Compound & Space group & Case & Method & Remark & Result \\
\hline
TiSi5C6 & R3 & In substituting for Ti, 1 in 4 & DD-RSH-CAM & - & computed largest E$_g$ near the Fermi energy 1.924 eV; computed gap between the highest occupied and lowest unoccupied levels 0.770 eV; total spin moment per cell 1 Bohr magnetons; maximum local spin moment 0.306 Bohr magnetons \\
Y$_3$ZrRh$_4$ & P4/mmm, No. 123 & point defect V$_{\mathrm{Rh}}^{0}$ (8-fold site), 32-atom cell & PBEsol & - & electronic DOS in a window of about ±0.4 eV centered on the Fermi energy 0.625 states/eV per atom \\
(110)-oriented Co$_2$Pt$_3$ surface & I4/mmm, No. 139 & 3.8 Å film & r2SCAN & - & computed E$_{gap}$ 0.0 eV \\
In$_5$AlAs$_4$Sb$_2$ & P1, No. 1 & point defect Se$_{\mathrm{Sb}}$ (next to 1 Al and 3 In), 1 in 4 & LDA & doubtful: it includes the strain energy of another functional's geometry & substitution energy E$_{sub}$ -0.4 eV \\
Cu$_2$Te$_2$O$_5$Cl$_2$ & P$\bar{4}$, No. 81 & point defect S$_{\mathrm{Cl}}$, 25% S & HSE06 & not the ground state; doubtful & computed largest E$_g$ near the Fermi energy 1.406 eV \\
(110)-oriented Rb$_2$Pt$_3$S$_4$ surface & Fmmm, No. 69 & 8.3 Å film & HSE06 & - & WF 4.4 eV \\
ScMn6Sn6 & P6/mmm & Ge substituting for Sn (site 3 of 3), 1 in 18 & PET-OMat-S (machine-learned potential) & - & substitution energy E$_{sub}$ 0.0 eV \\
Ti$_5$TaAl$_6$ & Cmmm, No. 65 & point defect Al$_{\mathrm{Ti}}^{0}$ (next to 8 Al, 1 Ta and 3 Ti), 36-atom cell & optB88-vdW & - & electronic DOS in a window of about ±0.4 eV centered on the Fermi energy 0.735 states/eV per atom \\
HfTiSnS6 & Cm & sheet, 2 layers & HSE06+D3(BJ) & doubtful & ionization potential 7.1 eV \\
(10$\bar{1}$0)-oriented Rb$_2$LiTiCl$_6$ surface & P$\bar{3}$m1, No. 164 & 12.1 Å film & HSE12s & - & E$_{vac}$ − E$_{CBM}$ 2.4 eV \\
PdN2O6 & - & sheet & PBEsol+SOC & - & ionization potential 7.0 eV \\
Pt$_3$In$_2$ & P6$_3$/mmc, No. 194 & point defect Ni$_{\mathrm{Pt}}$, 1 in 24 & HSE06 & doubtful: it includes the strain energy of another functional's geometry & substitution energy E$_{sub}$ 0.8 eV \\
(001)-oriented TiVO$_4$ surface & P2$_1$/m, No. 11 & 17.9 Å film & r2SCAN & - & E$_{vac}$ − E$_{CBM}$ 4.3 eV \\
Pd$_2$Si (dipalladium silicide) & Fm$\bar{3}$m, No. 225 & (111) surface plane, 13.1 Å film & r2SCAN & - & mean NN distance 2.432 Å; film thickness measured between the outermost atomic centers 11.12 Å; shortest nearest-neighbor distance 2.406 Å \\
PbZrO$_3$ (lead zirconium oxide) & Imma, No. 74 & point defect Y$_{\mathrm{Zr}}$, 1 in 6 & PET-OMAD-S (machine-learned potential) & - & substitution energy E$_{sub}$ 1.5 eV \\
Hf4IrAu & P4/mmm & (110) surface, 6.8 Å film & LDA & doubtful: it includes the strain energy of another functional's geometry & γ$_{surf}$ 2.4 J m⁻² \\
Co4Pt3Pd & P4/mmm & Ga substituting for Co (next to 4 Co, 4 Pd and 4 Pt), 25% Ga & v2-sregTM & - & electronic DOS in a window of about ±0.4 eV centered on the Fermi energy 0.793 states/eV per atom; spin polarisation in the vicinity of the Fermi level -57.23 %; total spin moment per cell 6.85 Bohr magnetons; maximum local spin moment 1.992 Bohr magnetons \\
In$_2$GaSe$_3$ & C2/m, No. 12 & - & HSE06+D3(BJ) & - & computed largest E$_g$ near the Fermi energy 1.724 eV; computed gap between the highest occupied and lowest unoccupied levels 1.724 eV \\
LiCuRuBr$_6$ & R3, No. 146 & - & rev-vdW-DF2 & - & maximum local spin moment 0.942 Bohr magnetons; mixing enthalpy with respect to R$\bar{3}$ Li$_2$RuBr$_6$ and R$\bar{3}$ Cu$_2$RuBr$_6$ -12.89 meV/atom \\
MoPt3 & Pmmm & - & r2SCAN & - & lattice parameter a 2.769 Å; lattice parameter b 3.971 Å; lattice constant c 5.524 Å \\
CrCo$_4$ & C2/m, No. 12 & point defect Cr$_{\mathrm{Co}}^{0}$, 30-atom cell & PBEsol & doubtful: it relaxed to a cell whose proportions differ from the given one's by over 8% & electronic DOS in a window of about ±0.4 eV centered on the Fermi energy 1.476 states/eV per atom; spin polarisation in the vicinity of the Fermi level -12.17 %; total spin moment per cell 15.15 Bohr magnetons; maximum local spin moment 1.073 Bohr magnetons \\
(010)-oriented NbMo$_4$ surface & Fmmm, No. 69 & 6.7 Å film & N12 & doubtful: it includes the strain energy of another functional's geometry & γ$_{surf}$ 3.1 J m⁻² \\
Ti$_7$As$_2$S$_2$ & Imm2, No. 44 & point defect Se$_{\mathrm{S}}$, 1 in 6 & rMS-RPBEl & doubtful: it includes the strain energy of another functional's geometry & substitution energy E$_{sub}$ 0.7 eV \\
Pt4Au4MgAg7 & R3m & - & EAM (force field) & - & bulk modulus K 145 GPa \\